Calculated properties

## hexagonal Mg6YAg4 in P-6m2
GAM results
DOS near EF (about ±0.4 eV): 0.436 states/eV per atom

## tetragonal LaZrGe in I4/mmm
TASK results
DOS near EF (about ±0.4 eV): 1.061 states/eV per atom